According to rVV10, Nb2TiSnS8 (P-1) (+3% uniaxial strain along [001], other dimensions held) has a lowest optical phonon at the zone centre (negative if imaginary) of -107.5 cm⁻¹. At the DFT-LDA level, ZrN (P-62m) (+2.4% biaxial strain in the (0001) plane) shows a lowest optical phonon at the zone centre (negative if imaginary) of 138.9 cm⁻¹. According to r2SCAN meta-GGA, orthorhombic CaCdHgF6 (#44) (using the SrCaHgF6 cell parameters) has a lowest optical phonon at the zone centre (negative if imaginary) of 54.30 cm⁻¹, a mean electronic relative permittivity of 2.687 and a long-wavelength refractive index (mean over directions) of 1.639. At the PET-OMAD-S (machine-learned potential) level, cubic ZrAuGa (#216) shows a lowest optical phonon at the zone centre (negative if imaginary) of 170.2 cm⁻¹, a mean lattice thermal conductivity at 300 K of 14.34 W/(m K) and a mean lattice thermal conductivity at 300 K with a single isotope of each element of 14.58 W/(m K). According to SevenNet-0 (machine-learned potential), trigonal TlSiO3 (#162) has a lowest optical phonon at the zone centre (negative if imaginary) of 30.59 cm⁻¹. According to PET-OMat-S (machine-learned potential), Cs2CaMgAs2 (P-4m2) has a lowest optical phonon at the zone centre (negative if imaginary) of 48.92 cm⁻¹. According to DFT (PBEsol), monoclinic CdIn2GeSbAs3 (#8) (uniaxial [010] strain of -1.5%) has a lowest optical phonon at the zone centre (negative if imaginary) of 39.81 cm⁻¹. At the r2SCAN meta-GGA level, hexagonal NaLuO2 (#194) (uniaxial [1-100] strain of -2%) shows a lowest optical phonon at the zone centre (negative if imaginary) of 33.01 cm⁻¹, a mean electronic relative permittivity of 3.421 and a long-wavelength refractive index (mean over directions) of 1.850. According to r2SCAN meta-GGA, La3Y3Hg3Mg2Al (Imm2) has a lowest optical phonon at the zone centre (negative if imaginary) of 32.65 cm⁻¹. According to N12, orthorhombic InGaAsSb (#25) has a lowest optical phonon at the zone centre (negative if imaginary) of 36.26 cm⁻¹. According to DFT (PBEsol), tetragonal ordered Hg0.5Zn0.5Te (#115) has a lowest optical phonon at the zone centre (negative if imaginary) of 34.42 cm⁻¹, a mean lattice thermal conductivity at 300 K of 2.388 W/(m K), a lattice thermal conductivity across the c axis at 300 K of 2.638 W/(m K), a lattice thermal conductivity along the c axis at 300 K of 1.890 W/(m K) and a mean lattice thermal conductivity at 300 K with a single isotope of each element of 2.410 W/(m K). At the r2SCAN meta-GGA level, ZrMn2O6 (P-31m) (at 2.5 GPa) (remark: not the ground state) shows a lowest optical phonon at the zone centre (negative if imaginary) of 202.2 cm⁻¹. At the HSE06 hybrid DFT level, rhombohedral CsRb2BiF6 (#146) shows a lowest optical phonon at the zone centre (negative if imaginary) of 56.97 cm⁻¹. According to HISS, orthorhombic TiWPtAl3 (#38) has a lowest optical phonon at the zone centre (negative if imaginary) of 117.7 cm⁻¹. At the PET-MAD-S 1.6 (machine-learned potential) level, rhombohedral FrYSe2 (#166) (uniaxial [11-20] strain of +1.6%) shows a lowest optical phonon at the zone centre (negative if imaginary) of 37.06 cm⁻¹. At the r2SCAN meta-GGA level, tetragonal ordered CdS0.8Se0.2 (#82) shows a lowest optical phonon at the zone centre (negative if imaginary) of 53.90 cm⁻¹, a mean lattice thermal conductivity at 300 K of 9.627 W/(m K), a lattice thermal conductivity across the c axis at 300 K of 10.12 W/(m K), a lattice thermal conductivity along the c axis at 300 K of 8.644 W/(m K) and a mean lattice thermal conductivity at 300 K with a single isotope of each element of 9.904 W/(m K). At the SevenNet-0 (machine-learned potential) level, rhombohedral ordered GaP0.6Sb0.4 (#160) shows a lowest optical phonon at the zone centre (negative if imaginary) of 27.74 cm⁻¹. According to PBEsol+D3(BJ)-ATM, cubic CuPd2Sn (#225) has a lowest optical phonon at the zone centre (negative if imaginary) of 137.5 cm⁻¹. According to DFT (PBEsol), trigonal CsLiCdO2 (#156) has a lowest optical phonon at the zone centre (negative if imaginary) of 54.18 cm⁻¹. According to HISS, Th3P4-type Hf3N4 (uniaxial [110] strain of -1.5%) has a lowest optical phonon at the zone centre (negative if imaginary) of 97.71 cm⁻¹. According to DFT (PBEsol), trigonal CsAgSeF6 (#149) (using the CsKSeF6 cell parameters) has a lowest optical phonon at the zone centre (negative if imaginary) of -89.95 cm⁻¹, a mean electronic relative permittivity of 2.337, a long-wavelength refractive index (mean over directions) of 1.529 and a birefringence (extraordinary less ordinary index) of -0.125. At the DFT (PBEsol) level, CdHgS2 (I-42d) (+0.5% biaxial strain in the (100) plane) shows a lowest optical phonon at the zone centre (negative if imaginary) of 31.52 cm⁻¹. At the PET-OMAD-S (machine-learned potential) level, CaGeP2 (I-42d) shows a lowest optical phonon at the zone centre (negative if imaginary) of 64.16 cm⁻¹. At the r2SCAN+D3(BJ) level, SrHe2TiF6 (Fm-3m) shows a lowest optical phonon at the zone centre (negative if imaginary) of 27.91 cm⁻¹, a mean electronic relative permittivity of 2.018, a long-wavelength refractive index (mean over directions) of 1.421 and a birefringence (extraordinary less ordinary index) of 0.000.